DFT results

We ran r2SCAN + a Boltzmann size-effect model on tetragonal molybdenum monoboride ((110) top surface, current in that plane and perpendicular to [1-10], single crystal with fully diffuse surfaces) (remark: not checked against measurements; its bulk resistivity comes from a calculation that missed its lab check) and found that its thin-film resistivity at 295 K (5 nm thick) is 30.8 μΩ cm, its thin-film resistivity at 295 K (10 nm thick) is 23.6 μΩ cm and its thin-film resistivity at 295 K (20 nm thick) is 19.8 μΩ cm.